First-principles data

Crystal  Space group  System  Functional  Remark  Result  experimental value
Bi₂Se₃ (bismuth selenide)  R3̄c  Bi-site Sn (Sn(Bi)), 1/12 substitution  r2SCAN+rVV10  doubtful: the moment doesn't fit the electron count, so bands are partly filled on this k-mesh  net spin magnetic moment per cell 0.556 Bohr magnetons; largest local magnetic moment (spin contribution) 0.101 Bohr magnetons  -
hexagonal BiPO4  P3121  Si substituting for P, 1 in 6  PBEsol  doubtful: the moment doesn't fit the electron count, so bands are partly filled on this k-mesh  net spin magnetic moment per cell 0.777 Bohr magnetons; largest local magnetic moment (spin contribution) 0.070 Bohr magnetons  -
Mg₂ScSbO₆  R3  neutral vacancy on the Sc sublattice (V(Sc)), 40-atom simulation cell  PBEsol  -  net spin magnetic moment per cell 3 Bohr magnetons; largest local magnetic moment (spin contribution) 0.522 Bohr magnetons  -
B2 CoFe  -  -  r²SCAN  -  net spin magnetic moment per cell 76.98 Bohr magnetons; largest local magnetic moment (spin contribution) 3.096 Bohr magnetons  ordered moment = 3.05 μB (ordered CsCl type, for Fe, approximate)
Cd2Al7GeAs8S2  Cm  far pair  r2SCAN+D3(BJ)  doubtful  net spin magnetic moment per cell 0.222 Bohr magnetons; largest local magnetic moment (spin contribution) 0.086 Bohr magnetons  -
BaCaZnTe₃ (barium calcium zinc telluride)  Cmcm  neutral vacancy on the Zn sublattice (V(Zn)), 36-atom simulation cell  LDA  doubtful: the moment doesn't fit the electron count, so bands are partly filled on this k-mesh  net spin magnetic moment per cell 0.514 Bohr magnetons; largest local magnetic moment (spin contribution) 0.183 Bohr magnetons  -
Ga₂Te₅ (gallium telluride)  I4/m  Te-site Ti (Ti(Te)) (4-fold site), 1/40 substitution  LDA  -  net spin magnetic moment per cell 2 Bohr magnetons; largest local magnetic moment (spin contribution) 1.721 Bohr magnetons  -
TiRh2Ni  P4/mmm  Fe substituting for Ni, 1 in 8  HSE06  doubtful  net spin magnetic moment per cell 13.1 Bohr magnetons  -
SrV3O7  Pmmn  Ta substituting for V (9-fold site), 1 in 12  PBEsol  -  net spin magnetic moment per cell 10.03 Bohr magnetons; largest local magnetic moment (spin contribution) 0.710 Bohr magnetons  -
Sr₆ZrO₈ (strontium zirconium oxide)  Fm3̄m  O-site P (P(O)) (6-fold site), 12.5% P doping  WC  -  net spin magnetic moment per cell 1 Bohr magnetons; largest local magnetic moment (spin contribution) 0.458 Bohr magnetons  -
ordered AlTa₀.₅Nb₀.₅O₄  C2  neutral Ta-on-Al antisite (Ta(Al)) (site 1 of 2), 24-atom simulation cell  PBEsol+SOC  doubtful: the moment doesn't fit the electron count, so bands are partly filled on this k-mesh  net spin magnetic moment per cell 1.089 Bohr magnetons; largest local magnetic moment (spin contribution) 0.539 Bohr magnetons; max. abs. orbital moment on a single atom 0.025 Bohr magnetons  -
In6AlAs2Sb5  Cm  neutral In vacancy (site 4 of 6), 42-atom cell  LDA  doubtful  net spin magnetic moment per cell 0.436 Bohr magnetons; largest local magnetic moment (spin contribution) 0.172 Bohr magnetons  -